We ran optB88-vdW//rev-vdW-DF2 on the reaction Ti(HN(CH3)2)(N(CH3)2)Cp(NH)* → Ti(N(CH3)2)Cp(NH)* + HN(CH3)2* on N/Ti-terminated TiN(100) (remark: the same calculation in rev-vdW-DF2 missed its lab check) and found that its activation energy (Ea) relative to the adsorbed reactant state is 0.28 eV. When scission of surface-bound Co(PF3)4 into surface-bound Co(PF3)3 and PF3 on the Co/Si termination of CoSi2(110) is calculated with rev-vdW-DF2 (remark: this method missed its lab check), the activation energy (Ea) relative to the adsorbed reactant state is 0.36 eV. When the reaction SiH3N(CH3)2* → SiH2N(CH3)2* + H* on Si-terminated NbSi2(10-12) precovered with 13.7 Si per nm² (1.53 nm² cell) is calculated with rev-vdW-DF2 (remark: this method missed its lab check on clean surfaces' barriers; the surface itself rearranges; the layer has a lower arrangement that the search missed; the barrier may be too high, as the path starts above the reactants' lowest state), the activation energy (Ea) relative to the adsorbed reactant state is 0.90 eV. We ran rev-vdW-DF2 on the reaction SiHCl3* → SiCl3* + H* on Si-terminated PtSi(011) (axes b < a < c) precovered with 3.8 PF3 per nm² (in-plane cell area 1.58 nm²) (remark: this method missed its lab check on clean surfaces' barriers; the layer has a lower arrangement that the search missed) and found that its activation energy (Ea) relative to the adsorbed reactant state is 0.44 eV, its ETS relative to the gas-phase reactant is -0.01 eV and its difference in gas-referenced transition-state energy between the covered and clean surfaces (covered − clean) is 0.06 eV. When the reaction Ir(cod)(Cp)* → Ir(cod)* + (Cp)* on Ir(111) precovered with 7.4 O per nm² (1.61 nm² cell, cod: 1,5-cyclooctadiene) is calculated with r2SCAN+rVV10//rev-vdW-DF2 (remark: the same calculation in rev-vdW-DF2 missed its lab check on clean surfaces' barriers; DFT didn't follow the whole path), the activation energy (Ea) relative to the adsorbed reactant state is 1.87 eV. When the reaction Al(N(CH3)2)2(EtCp)* → Al(N(CH3)2)(EtCp)* + N(CH3)2* on Al/Ir-terminated IrAl(110) is calculated with optB88-vdW//rev-vdW-DF2 (remark: the same calculation in rev-vdW-DF2 missed its lab check; an adsorbate's ring lies on the surface, and has nearly left its metal), the activation energy (Ea) relative to the adsorbed reactant state is 1.11 eV. We ran RPBE//rev-vdW-DF2 on the reaction Al(CH3CH(CH2)CH3)(Cp)* → Al(Cp)* + CH3CH(CH2)CH3* on Al/Cu-terminated η2-CuAl(001) (axes b < c < a) and found that its activation energy (Ea) relative to the adsorbed reactant state is 0.36 eV. When the reaction CH3CH2CH2C* → CH3CH2CHC* + H* on Rh(100) is calculated with r2SCAN+rVV10//rev-vdW-DF2 (remark: the same calculation in rev-vdW-DF2 missed its lab check), the activation energy (Ea) relative to the adsorbed reactant state is 0.58 eV. We ran optB88-vdW//rev-vdW-DF2 on the reaction SiO* → O* + Si* on Si-terminated Mo3Si(110) precovered with 17.7 Si per nm² (in-plane cell area 1.35 nm²) (remark: the same calculation in rev-vdW-DF2 missed its lab check on clean surfaces' barriers; the surface itself rearranges; the barrier may be too high, as the path starts above the reactants' lowest state; the search may have missed a lower arrangement of the layer) and found that its activation energy (Ea) relative to the adsorbed reactant state is 0.96 eV and its reverse activation barrier from the separately adsorbed products is 1.15 eV. We ran r2SCAN+rVV10//rev-vdW-DF2 on the reaction MoH2Cp2* → MoH2(cyclo[CCHCHCHCH])(Cp)* + H* on Si-terminated tetragonal MoSi2(112) precovered with 4.8 I per nm² (in-plane cell area 1.65 nm²) (remark: the same calculation in rev-vdW-DF2 missed its lab check on clean surfaces' barriers; the surface itself rearranges; the layer rearranges into a higher form than its reference, and a lower one may exist) and found that its activation energy (Ea) relative to the adsorbed reactant state is 0.95 eV and its difference in gas-referenced transition-state energy between the covered and clean surfaces (covered − clean) is 0.02 eV. When dissociation of adsorbed CH2N into HCN* and H* on Al-terminated NiAl(100) is calculated with r2SCAN+rVV10//rev-vdW-DF2 (remark: the same calculation in rev-vdW-DF2 missed its lab check; the barrier may be too low, as DFT didn't follow the whole path), the activation energy (Ea) relative to the adsorbed reactant state is 0.67 eV. When the elementary step chd* → cyclo[CH2CHCHCHCHCH]* + H* on Mo(110) with coadsorbed CH2CHCH2 at 2.7 per nm² (1.12 nm² cell, chd: 1,3-cyclohexadiene) is calculated with optB88-vdW//rev-vdW-DF2 (remark: the same calculation in rev-vdW-DF2 missed its lab check on clean surfaces' barriers; the layer rearranges into a higher form than its reference, and a lower one may exist), the activation energy (Ea) relative to the adsorbed reactant state is 0.27 eV and the difference in gas-referenced transition-state energy between the covered and clean surfaces (covered − clean) is 0.65 eV. When the reaction MoF6* → MoF5* + F* on Si-terminated Mo5Si3(110) is calculated with rev-vdW-DF2 (remark: this method missed its lab check; the saddle is mainly another motion than the bond's breaking; further bonds break past the saddle), the activation energy (Ea) relative to the adsorbed reactant state is 0.47 eV and the ETS relative to the gas-phase reactant is -1.07 eV. We ran RPBE//rev-vdW-DF2 on the reaction Al(CH3CH(CH2)CH3)2(dmap)* → Al(CH3CH(CH2)CH3)2* + dmap* on Al-terminated Ni2Al3(10-11) (dmap: 1-dimethylamino-2-propoxide) and found that its activation energy (Ea) relative to the adsorbed reactant state is 0.57 eV and its ETS relative to the gas-phase reactant is 0.47 eV. We ran RPBE//rev-vdW-DF2 on CHC(ads) → C2(ads) + H(ads) on Al/Cu-terminated θ-CuAl2(101) (remark: the surface itself rearranges) and found that its activation energy (Ea) relative to the adsorbed reactant state is 1.53 eV. When scission of surface-bound SiCl2N(CH3)2 into surface-bound N(CH3)2 and SiCl2 on the Si/Ti termination of Ti5Si3(0001) is calculated with RPBE//rev-vdW-DF2 (remark: the program warned about an electronic state), the activation energy (Ea) relative to the adsorbed reactant state is 1.33 eV.